Simulation summary

- (100)-oriented orthorhombic Hf₀.₅Zr₀.₅O₂ on amorphous SiO₂, added F atom (bonded to 1 Zr at 2.12 Å and 1 Hf at 2.12 Å with an angle of 122°; 0.4 Å into the orthorhombic Hf0.5Zr0.5O2 from the interface) at an O vacancy with added F (charge +1; 0.4 Å into the orthorhombic Hf0.5Zr0.5O2 from the interface) in a stack: HSE06 (remark: one small model of the interface; the alloy is an ordered stand-in) ground-state intrinsic atomic orbital charge q_IAO of F -0.50 e